Computed values

CdGeIn₂P₄ (I-42m) | GGA-PBEsol | effective mass of electrons: 0.06 mₑ
C₆Cl₄O₂ (P2₁/c), at 1.5 GPa | HLE16 (remark: doubtful) | effective mass of electrons: 3.47 mₑ
MoO₈Ta₂ (Cmm2), at 15 GPa | GGA-PBEsol | effective mass of electrons: 0.57 mₑ
CO₂ (Pbcn) | LDA | effective mass of electrons: 0.77 mₑ
LuMg₂O₂P₂Y (P2/m) | r²SCAN | effective mass of electrons: 0.42 mₑ
C6H12Te2 (P-1) | r2SCAN+D3(BJ) | effective mass of electrons: 1.76 mₑ
Sb₂Sn₂Te₅ (P-3m1) | LDA (remark: doubtful: the gap is so narrow that the bands may be inverted) | effective mass of electrons: 0.12 mₑ
Li₂MnSe₄Sn (I-4) | r²SCAN | effective mass of electrons: 0.67 mₑ
BrClFH₃Pb (Pnma), at 4 GPa | WC | effective mass of electrons: 0.83 mₑ
Ag₃AlGa₂S₆ (P31c), +0.8% uniaxial strain along [11-20] | r²SCAN | effective mass of electrons: 0.38 mₑ
BiF₅Sr (Immm) | r²SCAN | effective mass of electrons: 0.61 mₑ
SeSn (P2₁/m) | HSE06 (remark: doubtful) | effective mass of electrons: 0.22 mₑ
C₂₆H₁₈N₄Ni (Cmc2₁), at 4.5 GPa | LDA | effective mass of electrons: 1.90 mₑ
Cl (Pbca), at 6 GPa | rVV10 (remark: doubtful: it relaxed to a cell whose proportions differ from the given one's by over 8%) | effective mass of electrons: 0.87 mₑ
O₁₀Sn₃Sr₄ (I4/mmm), +2.4% biaxial strain in the (100) plane | r²SCAN | effective mass of electrons: 0.30 mₑ
high-pressure clinoenstatite (MgO₃Si), +1.8% shear strain between [001] and [010] | r²SCAN | effective mass of electrons: 0.42 mₑ
HfMo₂Se₈ (P-3m1) | MVS | effective mass of electrons: 0.71 mₑ
Cl₂NbS (C2) | rev-vdW-DF2 (remark: doubtful) | effective mass of electrons: 1.50 mₑ
HfTi3O8 (Immm), +1.6% uniaxial strain along [100] | HSE06 | effective mass of electrons: 1.02 mₑ
C₉H₅N (P-1) | r2SCAN+D3(BJ) (remark: doubtful) | effective mass of electrons: 2.09 mₑ
Al₅AsIn₂P₆ (R3m) | GGA-PBEsol | effective mass of electrons: 0.34 mₑ
orthorhombic HgO, -1.6% biaxial strain in the (010) plane | LMBJ | effective mass of electrons: 1.41 mₑ
C₂CuN₃ (Cmcm), -1% uniaxial strain along [001] | r2SCAN+D3(BJ) (remark: doubtful: it relaxed to a cell whose proportions differ from the given one's by over 8%) | effective mass of electrons: 0.37 mₑ
ordered Al₀.₅Ga₀.₅N (P3m1), +2.4% uniaxial strain along [0001], other dimensions held | SCAN | effective mass of electrons: 0.23 mₑ